| Crystal | Symmetry | Case | Theory | Result |
|---|---|---|---|---|
| Pb$_3$Sb$_2$S$_4$Te$_2$ | R$\bar{3}$m, rhombohedral | - | BEEF-vdW | mean electron mass 0.14 electron masses |
| GaAl$_2$P$_3$ | P3m1, trigonal | at 2 GPa | DFT (r2SCAN) | volume 20.0 Å³ per atom |